Crystal; Space group; Case; Method; Result
VSn2S6; -; 2D slab, -1% biaxial strain in its plane; LDA; work function φ 6.1 eV
monoclinic KLiMn3O6; C2; at 12 GPa; PBEsol; V/N 10 Å^3/atom